DFT results

At the HSE level, Ga4Al2PSb5 (space group R3, rhombohedral) ((10-10)-plane biaxial strain: -3%) shows a calculated electronic band gap of 0.53 eV.
According to PBEsol+DMFT, Fe5Co2 (space group C2/m) (+3% uniaxial strain along [010]) has a calculated electronic band gap of 0.00 eV.